Within DFT-r2SCAN, Ba2CrN3 in P-1 is found to have an electron effective mass me* at 15° to [1−1−1] of 0.77 m_0, an electron effective mass me* at 23° to [1−11] of 1.2 m_0 and an electron effective mass me* at 22° to [11−1] of 1.3 m_0.
Cs2MnNp2Se6 in C2/m, monoclinic was studied in r²SCAN+rVV10, where its me* along a equals 19 m_0 and its me* along b equals 26 m_0.
Within r²SCAN+rVV10, RbLiAg2Br4 in I222 is found to have a me* along a of 0.33 m_0, a me* along b of 0.41 m_0 and an electron m* (∥ c) of 0.69 m_0.
CeCoCr2O8 in Cm was studied in r²SCAN+U, where its electron effective mass along a direction 8° from [100] equals 4.0 m_0, its me* along b equals 4.2 m_0 and its electron m* at 8° relative to the a–b plane normal equals 24 m_0.